{"formula": "monoclinic ZrO2", "sg": "P2_1/c", "case": "gallium–niobium defect pair (Ga_Zr–Nb_Zr), charge +1, spin 1/2, about C1 symmetry, nucleus: Zr with 7 O at 2.04 to 2.27 Å, 2.27 Å from the atom with the most spin", "xc": "DD-PBE0 on HSE06 geometries", "remark": "a lower, rearranged state exists; the isotropic part is numerically unsure by about 3 MHz; the isotropic part lacks core polarization", "isotropic ⁹¹Zr hyperfine coupling a [MHz]": 8.99}